DFT results

tetragonal ordered Hf₁.₅Ti₀.₅Rh (No. 99) by PET-OMat-S (machine-learned potential) => volume 18.0 Å³ per atom